According to r2SCAN, a Sr2Pd4As3(114) slab in I-4m2, no. 119 has a surface energy of 0.86 J/m2.

At the r2SCAN+rVV10 level, the (102) surface of Y2CuGe3 in Fmmm shows a surface energy of 1.16 J/m2.